First-principles data

1. Ag3Rb2CsAs2 in R-3m, No. 166: rSCAN formation energy from the elements -0.42 eV per atom
2. CuAgAsO4 in I-4, No. 82: HISS (remark: doubtful: it relaxed to a cell whose proportions differ from the given one's by over 8%) theoretical largest Eg near the Fermi energy 3.847 eV, theoretical highest occupied to lowest unoccupied eigenvalue gap 3.847 eV, maximum local spin moment 0.824 Bohr magnetons
3. chalcopyrite copper aluminium ditelluride, substitutional Cr on the Al site, site fraction 1/8: DFT-PBEsol (remark: doubtful) energy of substitution 1.74 eV
4. MgTe (magnesium telluride) in Cmc21, No. 36: DFT (LDA) Debye characteristic temperature from elastic data 185.3 K
5. Heusler InAg2Y(110) surface, t_film = 9.7 Å: DFT-PBEsol surface energy 1.20 J/m2
6. CuCo(11-20) surface in R-3m, No. 166, t_film = 7.4 Å: rev-vdW-DF2 workfunction 4.64 eV
7. chalcopyrite zinc tin diarsenide in I-42d, No. 122, substitutional Si on the As site, site fraction 1/16: DFT-HSE06 (remark: doubtful: it includes the strain energy of another functional's geometry) energy of substitution 1.79 eV
8. Hf6NO(10-10) surface in R-3, No. 148, t_film = 8.0 Å: DFT-r2SCAN workfunction 3.24 eV
9. ZnSc4(101) surface in I4/mmm, No. 139, t_film = 12.7 Å: DFT-r2SCAN mean nearest-neighbor separation 2.924 Å, film thickness (nucleus to nucleus) 11.85 Å, min. internuclear distance 2.814 Å
10. MnFe2PtNi12 in I4/mmm, neutral Fe vacancy, 32-atom cell, from the pure elements: DFT-PBEsol formation enthalpy 2.06 eV
11. MnFe4Pt3Ni4 in Pmmm, neutral Fe vacancy (site 1 of 3), 48-atom cell: DFT-PBEsol density of states within about 0.4 eV of the Fermi energy 0.948 states/eV per atom, spin polarisation near the Fermi level -27.99 %, net spin magnetisation per cell 69.95 Bohr magnetons, maximum local spin moment 3.393 Bohr magnetons
12. Ruddlesden–Popper Zr2Ba3O7: DFT-r2SCAN volume 16.1 A^3/atom
13. MgMoN2 in P63/mmc, Pt substituting for Mg, 1 in 8: GAM theoretical largest Eg near the Fermi energy 0.505 eV, theoretical highest occupied to lowest unoccupied eigenvalue gap 0.000 eV
14. InTi2(010) surface in Cmcm, No. 63, t_film = 14.4 Å: r2SCAN+SOC (remark: doubtful: it includes the strain energy of another functional's geometry) surface energy 1.50 J/m2
15. CaAgGa4 in C2/m, (110) surface, 10.2 Å film: DFT-r2SCAN mean nearest-neighbor separation 2.658 Å, film thickness (nucleus to nucleus) 9.150 Å, min. internuclear distance 2.549 Å
16. HfPtS2Se2 in P3m1, Te substituting for Se (next to 3 Pt), 1 in 8: rVV10 energy of substitution 0.24 eV